First-principles data

Crystal  Space group  Case  Method  Remark  Enthalpy difference with respect to the P4/nmm structure [meV/atom]
hexagonal NiZr  P-6m2, hexagonal  external pressure of 7.5 GPa  DFT-PBE  doubtful: it includes the strain energy of another functional's geometry  176.5
orthorhombic ordered PbS0.5Se0.5  Pmmn, orthorhombic  external pressure of 1.5 GPa  rVV10  -  -1.21